Computed values

1. indium gallium oxide (amorphous, 1 In per 5 Ga), O atom (bonded to 3 Ga; 2.08 Å from the defect) at an O vacancy (charge +2; the missing O was bonded to 1 In and 2 Ga; nearest metals Ga at 1.9 Å, In at 2.2 Å, Ga at 2.3 Å, Ga at 3.2 Å and Ga at 3.3 Å): LAK on r2SCAN geometries (remark: such values missed their lab check; a learned potential made the glass) nuclear quadrupole coupling constant C_Q of ¹⁷O 5.64 MHz
2. indium zinc oxide (amorphous, 1 In per 1 Zn), O atom (bonded to 4 In; 3.28 Å from the defect) at interstitial H (charge -1; as a hydroxyl; nearest metals In at 2.6 Å, In at 2.7 Å, In at 3.2 Å, In at 3.2 Å and In at 3.4 Å): r²SCAN (remark: such values missed their lab check; a learned potential made the glass; it may ionize in a larger cell; metals trap two of the electrons, and in HSE06 such forms are almost never as stable as charge +1) nuclear quadrupole coupling constant C_Q of ¹⁷O -2.23 MHz, EFG asymmetry parameter η 0.89
3. indium gallium oxide (amorphous, 2 In per 1 Ga), O atom (bonded to 3 In and 1 Ga; 3.45 Å from the defect) at an O vacancy (charge +2; the missing O was bonded to 4 In; nearest metals In at 2.1 Å, In at 2.2 Å, In at 2.4 Å, In at 2.7 Å and In at 3.2 Å): r²SCAN (remark: such values missed their lab check; a learned potential made the glass; the sign means little, as η is near 1) nuclear quadrupole coupling constant C_Q of ¹⁷O 1.19 MHz, EFG asymmetry parameter η 0.96
4. InGaZnO4 in the amorphous state, O atom (bonded to 2 In and 1 Ga; 3.48 Å from the defect) at an O vacancy with one H 4.1 Å away (charge -1; as H on metal; the missing O was bonded to 2 Ga and 1 Zn; the metals nearest to the vacant site are In at 2.0 Å, In at 2.1 Å, In at 2.4 Å, Ga at 2.8 Å and Ga at 3.5 Å): LAK on r2SCAN geometries (remark: such values missed their lab check; a learned potential made the glass; it may ionize in a larger cell; metals trap two of the electrons, and in HSE06 such forms are almost never as stable as charge +1) nuclear quadrupole coupling constant C_Q of ¹⁷O 4.57 MHz
5. amorphous phase of In-Ga-Zn-O with 2:1:3 cation stoichiometry, O atom (bonded to 4 Zn; 3.16 Å from the defect) at an O vacancy (charge 0; the missing O was bonded to 1 In and 3 Zn; nearest metals In at 1.4 Å, Zn at 1.9 Å, Zn at 2.0 Å, Zn at 2.2 Å and Zn at 3.2 Å): r²SCAN (remark: such values missed their lab check; a learned potential made the glass) nuclear quadrupole coupling constant C_Q of ¹⁷O 2.28 MHz, EFG asymmetry parameter η 0.70
6. indium gallium oxide (amorphous, 1 In per 2 Ga), O atom (bonded to 4 In at 2.13 to 2.38 Å), defect-free, quenched sample 4: r2SCAN with semicore states (remark: such values missed their lab check; a learned potential made the glass) nuclear quadrupole coupling constant C_Q of ¹⁷O 2.91 MHz
7. indium zinc oxide (amorphous, 2 In per 1 Zn), O atom (bonded to 3 In and 1 Zn; 2.72 Å from the defect) at interstitial H (charge -1; as a hydroxyl; nearest metals Zn at 2.2 Å, In at 2.3 Å, In at 2.4 Å, In at 2.6 Å and Zn at 2.7 Å): HSE06 on r2SCAN geometries (remark: such values missed their lab check; a learned potential made the glass; it may ionize in a larger cell; metals trap two of the electrons, and in HSE06 such forms are almost never as stable as charge +1; includes a lasting rearrangement of the glass) nuclear quadrupole coupling constant C_Q of ¹⁷O 2.47 MHz
8. gallium zinc oxide (amorphous, 1 Ga per 1 Zn), O atom (bonded to 1 Ga and 3 Zn; 2.69 Å from the defect) at interstitial H (charge +1; as a hydroxyl; nearest metals Ga at 2.4 Å, Ga at 2.4 Å, Zn at 2.5 Å, Zn at 2.6 Å and Zn at 2.9 Å): HSE06 on r2SCAN geometries (remark: such values missed their lab check; a learned potential made the glass) nuclear quadrupole coupling constant C_Q of ¹⁷O 3.57 MHz